First-principles data

With r2SCAN+rVV10, we obtain for Mo_6/TiN(100) (clean surface) (adsorption only, no surface reaction) (remark: this method missed its lab check) an energy of the heaped or upright form less the flat-lying form of 0.50 eV.